RPA gives cubic perovskite BTO (on the r2SCAN structure) (remark: from hcp Ti) a heat of formation of -3.4 eV/atom. When BaTiO3 (P4mm) is measured, the formation enthalpy is -1659.8 kJ/mol (298 K).
r2SCAN0 gives eta-Ni3Ti (P6_3/mmc) a bulk modulus B_0 of 230 GPa.